Calculated properties

- Sn₂SiGeSe₈ (P1̄): MACE-MPA-0 (machine-learned potential) (remark: doubtful: the cell and its end members may not have kept one structure) SnGeSe₄–SnSiSe₄ mixing energy (P21/c endmembers as reference) 3.874 meV per atom